Crystal; Space group; Theory; Theoretical band gap [eV]; expt.
triclinic Nb8O3(PO4)(P2O7)7; P1; HSE06; 1.26; -
S; C2221; HSE06; 2.61; S (Fddd): band gap = 2.65 eV (298 K)